{"formula": "Ac1 Sb1 Te1", "sg": "P4/nmm, No. 129", "xc": "r²SCAN+rVV10", "ΔEf [eV atom⁻¹]": -1.49}
{"formula": "KAcSn2O6", "sg": "I-42m", "xc": "DFT (r2SCAN)", "ΔEf [eV atom⁻¹]": -2.35}
{"formula": "Cr1 Li1 Se4 Sn1", "sg": "P2/m, No. 10", "xc": "r²SCAN+rVV10", "ΔEf [eV atom⁻¹]": -0.82}
{"formula": "AlF3", "sg": "Imma", "experiment": "AlF3 (hexagonal, R-3c): formation enthalpy = -3.9136 eV/atom (298 K)", "xc": "DFT (r2SCAN)", "ΔEf [eV atom⁻¹]": -3.82}
{"formula": "Ba9HfSn8O27", "sg": "R-3", "xc": "DFT (r2SCAN)", "ΔEf [eV atom⁻¹]": -2.60}
{"formula": "Ge2 In1 K1 O6", "sg": "C2/c, No. 15", "xc": "DFT (r2SCAN)", "ΔEf [eV atom⁻¹]": -1.91}
{"formula": "anatase (TiO2)", "experiment": "formation enthalpy = -939.7 kJ/mol, or -3.246 eV/atom (anatase, 298 K)", "xc": "vdW-DF3-opt2", "ΔEf [eV atom⁻¹]": -3.26}
{"formula": "F1 H1 Sr1", "sg": "P4/nmm, No. 129", "xc": "optB86b-vdW", "ΔEf [eV atom⁻¹]": -2.35}
{"formula": "Ga1 Ge3 Sr4", "sg": "Pmm2, No. 25", "xc": "DFT (r2SCAN)", "ΔEf [eV atom⁻¹]": -0.69}
{"formula": "NaCaAlF6", "sg": "P312", "xc": "DFT (r2SCAN)", "ΔEf [eV atom⁻¹]": -3.81}
{"formula": "matlockite-type BaHCl", "xc": "vdW-DF-cx", "ΔEf [eV atom⁻¹]": -1.75}
{"formula": "As1 Sb1 Zn1", "sg": "Pna2_1, No. 33", "xc": "r²SCAN+D4", "ΔEf [eV atom⁻¹]": -0.11}
{"formula": "Ir1 P1 S1", "sg": "Pmn2_1, No. 31", "xc": "DFT (r2SCAN)", "ΔEf [eV atom⁻¹]": -0.84}
{"formula": "Se3 Ti1", "sg": "Pmmn, No. 59", "xc": "DFT (r2SCAN)", "ΔEf [eV atom⁻¹]": -0.95}
{"formula": "B1 C1 Sc1", "sg": "P6_3/mmc, No. 194", "xc": "DFT (r2SCAN)", "ΔEf [eV atom⁻¹]": -0.66}
{"formula": "Li5Nb5W3O24", "sg": "R3", "xc": "DFT (r2SCAN)", "ΔEf [eV atom⁻¹]": -2.63}